Calculated properties

P on Ge's site in cristobalite-like GeSe2 in I-42d was studied in r2SCAN+rVV10, where its distance between P and its nearest neighbor Se in the -1 charge state equals 2.32 Å and its Δr(P) from the lattice site, q = -1 equals 0.46 Å.
Within HSE06, interstitial P in 2H-MoSe2 in P63/mmc is found to have a distance between P and its nearest neighbor Se in the 0 charge state of 2.09 Å and a distance between P and its nearest neighbor Se in the -1 charge state of 2.05 Å.
A P atom occupying a Ge lattice site in α-germanium selenide in Pnma was studied in r2SCAN+rVV10, where its distance between P and its nearest neighbor Se in the +1 charge state equals 2.31 Å, its Δr(P) from the lattice site, q = +1 equals 0.36 Å, its distance between P and its nearest neighbor Se in the -1 charge state equals 2.29 Å and its Δr(P) from the lattice site, q = -1 equals 0.76 Å.
Within r2SCAN+rVV10, a P atom occupying a Sb lattice site in orthorhombic antimony triselenide (on the 4c site with 6 Se neighbours at a mean 2.95 Å) is found to have a distance between P and its nearest neighbor Se in the +2 charge state of 2.28 Å, a Δr(P) from the lattice site, q = +2 of 0.91 Å, a distance between P and its nearest neighbor Se in the -2 charge state of 2.30 Å and a Δr(P) from the lattice site, q = -2 of 1.28 Å.
A P atom occupying a Se lattice site in monoclinic arsenic selenide in C2/m (on the 4i site with 3 As neighbours at a mean 2.64 Å) was studied in HSE06, where its distance between P and its nearest neighbor Se in the +1 charge state equals 2.29 Å, its Δr(P) from the lattice site, q = +1 equals 0.83 Å, its distance between P and its nearest neighbor As in the -1 charge state equals 2.37 Å and its Δr(P) from the lattice site, q = -1 equals 0.18 Å.
P at an interstitial site in 2H-tungsten diselenide in P6_3/mmc was studied in r2SCAN+rVV10, where its distance between P and its nearest neighbor Se in the +1 charge state equals 2.09 Å, its distance between P and its nearest neighbor Se in the 0 charge state equals 2.08 Å and its distance between P and its nearest neighbor Se in the -1 charge state equals 2.06 Å.